First-principles data

WC-type vanadium nitride in P$\bar{6}$m2, no. 187 / PET-MAD-S 1.6 (machine-learned potential) / lowest optical phonon at the zone centre (negative if imaginary): 576.1 cm⁻¹
YScIn$_2$N$_4$ in R$\bar{3}$m, no. 166, under uniaxial strain of -1.5% in the [11$\bar{2}$0] direction / GGA-PBEsol / lowest optical phonon at the zone centre (negative if imaginary): 82.38 cm⁻¹ / mean electronic relative permittivity: 8.991 / long-wavelength refractive index (mean over directions): 2.998
cobalt(II) bromide, free-standing 2D crystal / PET-OMat-S (machine-learned potential) (remark: not the ground state; doubtful) / lowest optical phonon at the zone centre (negative if imaginary): 90.37 cm⁻¹
w-aluminum nitride, in the GaN lattice / GGA-PBE / lowest optical phonon at the zone centre (negative if imaginary): 234.3 cm⁻¹
InAlAsN in Pmm2, no. 25 / PET-MAD-S 1.6 (machine-learned potential) (remark: doubtful: it relaxed to a cell whose proportions differ from the given one's by over 8%) / lowest optical phonon at the zone centre (negative if imaginary): 104.5 cm⁻¹
Zr3Te2S in R32 / DFT-LDA / lowest optical phonon at the zone centre (negative if imaginary): 118.5 cm⁻¹
hexagonal InGaO3 in P63/mmc / MACE-MPA-0+D3(BJ) (machine-learned potential) / lowest optical phonon at the zone centre (negative if imaginary): 82.00 cm⁻¹
MgSc$_2$SiO$_6$ in P$\bar{6}$m2, no. 187 / MACE-MPA-0+D3(BJ) (machine-learned potential) / lowest optical phonon at the zone centre (negative if imaginary): -62.59 cm⁻¹
Sc$_2$GaAl$_3$N$_6$ in Cm, no. 8 / MACE-MPA-0+D3(BJ) (machine-learned potential) / lowest optical phonon at the zone centre (negative if imaginary): 133.4 cm⁻¹
In$_2$GaAlSe$_6$ in P$\bar{6}$m2, no. 187 / PBEsol+D3 / lowest optical phonon at the zone centre (negative if imaginary): -123.2 cm⁻¹
InOCl, sheet, +1.2% biaxial strain in its plane / GGA-PBE / lowest optical phonon at the zone centre (negative if imaginary): 67.65 cm⁻¹
HgPdO$_2$ in Pmna, no. 53 / SevenNet-0 (machine-learned potential) / lowest optical phonon at the zone centre (negative if imaginary): -31.18 cm⁻¹
beryllium bromide in Ibam, no. 72 / PET-OMAD-S+D3(BJ) (machine-learned potential) / lowest optical phonon at the zone centre (negative if imaginary): 55.41 cm⁻¹
Cd$_3$Se$_2$Te in P3m1, no. 156, +3% biaxial strain in (0001), no Poisson relaxation / MACE-MPA-0+D3(BJ) (machine-learned potential) / lowest optical phonon at the zone centre (negative if imaginary): 27.04 cm⁻¹
Lu$_2$ScAlO$_6$ in I4/m, no. 87 / MACE-MPA-0 (machine-learned potential) / lowest optical phonon at the zone centre (negative if imaginary): -236.6 cm⁻¹
HfTiMo$_2$Si$_8$ in Pm, no. 6 / SevenNet-l3i5 (machine-learned potential) / lowest optical phonon at the zone centre (negative if imaginary): 90.84 cm⁻¹
ZrMoSe$_4$ in P$\bar{6}$m2, no. 187 / GFN1-xTB (tight binding) (remark: doubtful: it relaxed to a cell whose proportions differ from the given one's by over 8%) / lowest optical phonon at the zone centre (negative if imaginary): 10.91 cm⁻¹
In$_4$Te$_2$SeS in P3m1, no. 156 / SevenNet-l3i5+D3(BJ) (machine-learned potential) / lowest optical phonon at the zone centre (negative if imaginary): 16.39 cm⁻¹
Ru$_2$PtNi in P4/mmm, no. 123 / SevenNet-l3i5 (machine-learned potential) / lowest optical phonon at the zone centre (negative if imaginary): 21.05 cm⁻¹
Mo$_2$SSe$_2$Te in P3m1, no. 156, under biaxial strain of +1% in the (0001) plane / DFT-LDA / lowest optical phonon at the zone centre (negative if imaginary): 27.73 cm⁻¹
InAl$_3$N$_4$ in P3m1, no. 156, in the InGa$_3$N$_4$ lattice / PET-MAD-S 1.6 (machine-learned potential) / lowest optical phonon at the zone centre (negative if imaginary): 103.0 cm⁻¹
TmNiP in F-43m / PET-OMat-S (machine-learned potential) / lowest optical phonon at the zone centre (negative if imaginary): 197.7 cm⁻¹
L10 iron palladium, at 7.5 GPa / GGA-PBEsol / lowest optical phonon at the zone centre (negative if imaginary): 188.1 cm⁻¹
Cd$_2$AsCl in P3m1, no. 156, under uniaxial strain of +2% in the [0001] direction, other dimensions fixed / PW91 / lowest optical phonon at the zone centre (negative if imaginary): 34.86 cm⁻¹